{"compound": "Cd knocked out of GaP at +1.5% strain", "method": "PBEsol", "relaxation volume of the pair [Å^3]": -1.78}
{"compound": "InP (Cd knock-on, strain −2.5%)", "method": "PBEsol", "relaxation volume of the pair [Å^3]": -16.5}